Calculated properties

compound & space group & system & theory & remark & result \\
\hline
tetragonal ZnLa2BaSe5 & I4/mcm & - & PBEsol & - & formation energy -1.75 eV per atom \\
Heusler GaCo2Hf & - & -3% uniaxial strain along [111] & HSE12 & doubtful & lowest optical phonon at the zone centre (negative if imaginary) 160.7 cm⁻¹ \\